Calculated properties

With r²SCAN + T-matrix, we obtain for Ta on Si's site in 4H-SiC (space group P63mc) (4H polytype, quasi-cubic (k) Si site, charge +1) (remark: not checked against measurements; the defect's scattering is probably a little low; a charged defect's resonance can depend on the cell's size) a lowest resonant phonon-scattering frequency (sharp or broad, from the scattering phase shifts) of 3.5 THz.